DFT results

| formula | symmetry | case | theory | (V − V0)/V0 [%] |
|---|---|---|---|---|
| Al2Cd4AgIr | R3m | at 5 GPa | DFT (PBEsol) | -5.830 |
| ordered PbZr0.5Ti0.5O3 | P4/mmm | at 12 GPa | r2SCAN meta-GGA | -5.769 |
| Al4In2NSb5 | P3m1 | at 4.5 GPa | DFT (PBEsol) | -7.321 |
| LaSbSc2O6 | R32 | at 12 GPa | r2SCAN meta-GGA | -6.490 |
| Nb2C (niobium hemicarbide) | P-3m1 | at 6 GPa | DFT (PBE) | -2.541 |
| MnAuCs2Cl6 | P-3m1 | at 4 GPa | DFT (PBE) | -16.75 |
| Fe2CaS4 | I41/amd | at 9 GPa | DFT (PBE) | -15.54 |
| SnSi4CGe4 | R3m | at 4 GPa | DFT (PBEsol) | -4.500 |
| Hg2Sr2CTe | P-6 | at 1 GPa | DFT (PBE) | -2.598 |
| K2NiF4-type distrontium titanate | - | at 15 GPa | DFT (PBEsol) | -8.438 |
| Ga3AlAs4 | P3m1 | at 3 GPa | DFT (PBE) | -4.168 |
| ordered ZrSnS3.5Se0.5 | P3m1 | at 1 GPa | r²SCAN+D3(BJ) | -3.014 |
| WSTe | P-6m2 | at 1.5 GPa | PBE+D3(BJ) | -2.568 |
| Ge2SiC | P3m1 | at 8 GPa | r2SCAN meta-GGA | -7.550 |
| Mn3Cd2MgTe6 | P4/mmm | at 3 GPa | DFT (PBEsol) | -5.003 |
| CdCs2S2O6 | R-3m | at 1.5 GPa | DFT (PBEsol) | -4.051 |